MgSeTe3Zn3 (P3m1) by DFT-PBEsol (remark: doubtful) → low-frequency dielectric constant 10.6
rubidium potassium copper arsenide (RbK4CuAs2) (R-3m) by DFT-PBEsol (remark: doubtful) → low-frequency dielectric constant 15.2
AsBiPbS5 (P-1) by DFT-PBEsol → low-frequency dielectric constant 32.4
beta-beryllium oxide by DFT-PBEsol → low-frequency dielectric constant 6.9 [expt.: BeO (P63mc): static permittivity 6.8 (99.5% BeO ceramic)]
BInN2 (P3m1), fixed GaBN2 cell by DFT-PBEsol → low-frequency dielectric constant 13.9
BrCl2Cs3 (P-3m1) by DFT-PBEsol → low-frequency dielectric constant 5.9
scandium lutetium aluminum oxide (ScLuAl2O6) (P-3m1) by DFT-PBEsol → low-frequency dielectric constant 16.5
uranium bismuth oxide (UBi2O6) (P-3m1), +0.5% isotropic strain within the (0001) plane by DFT-r2SCAN → low-frequency dielectric constant 46.6
lithium bismuthate (LiBiO3) (R3c) by DFT-PBEsol (remark: doubtful) → low-frequency dielectric constant 18.1
zinc silicate (Zn2SiO4) (I-42d) by DFT-PBEsol → low-frequency dielectric constant 9.4 [expt.: Zn2SiO4 (willemite, R-3): static permittivity 6.5 (ceramic, microwave frequency, up to 97% dense)]
magnesium zinc sulfide (MgZnS2) (R3m) by DFT-r2SCAN → low-frequency dielectric constant 7.5
GaAlP2 (P3m1), -1% biaxial strain in the (0001) plane by DFT-PBEsol → low-frequency dielectric constant 11.5
ScGaN2 (P3m1) by DFT-PBEsol → low-frequency dielectric constant 12.9
ClLiO2 (Cmcm) by DFT-PBEsol → low-frequency dielectric constant 5.2
Al6N5Sb (R3) by DFT-PBEsol (remark: doubtful) → low-frequency dielectric constant 14.3
calcium lutetium oxide (CaLu2O4) (Fd-3m) by DFT-PBEsol → low-frequency dielectric constant 14.0
KSbF6 (Fm-3m) by DFT-PBEsol → low-frequency dielectric constant 3.2
rubidium potassium lithium phosphide (Rb3K2LiP2) (R-3m) by DFT-PBEsol (remark: doubtful) → low-frequency dielectric constant 17.4
Mg2PAs3 (Cmc21) by DFT-PBEsol (remark: doubtful) → low-frequency dielectric constant 15.2
zinc aluminate (ZnAl2O4) (Cmcm) by DFT-PBEsol → low-frequency dielectric constant 15.7 [expt.: ZnAl2O4 (Fd-3m): static permittivity 8.5 (ceramic, at 12.3 GHz)]
zirconium iridium rhodium arsenide (Zr4IrRh3As4) (P-43m) by DFT-PBEsol (remark: doubtful) → low-frequency dielectric constant 22.8
B6Sb (R-3m), fixed B6As cell by DFT-PBEsol → low-frequency dielectric constant 9.3
rubidium silver hafnium sulfide (Rb2Ag2HfS4) (C222) by DFT-PBEsol → low-frequency dielectric constant 9.9
vacancy-ordered double perovskite rubidium hexachloroplatinate, -0.5% isotropic strain within the (001) plane by DFT-r2SCAN → low-frequency dielectric constant 5.6